Simulation summary

Compound, Symmetry, Case, Theory, net μ_spin per cell [μ_B], Largest single-site spin moment (m_max) [μ_B]
rhombohedral LaAlO₃, #167, "Er_La, 1/8 substitution", PBEsol, 3, 2.815
CuBC4N4, P-43m, "Ga substituting for N, 1 in 16", LDA+U, 2, 0.759
CsK₂ScP₂O₈, #164, "neutral Va_K, supercell of 28 atoms", r2SCAN+rVV10, 1, 0.138
Mg₂V₂O₇, #12, "P_O (4-fold site), 1/21 substitution", r²SCAN, 1, 0.404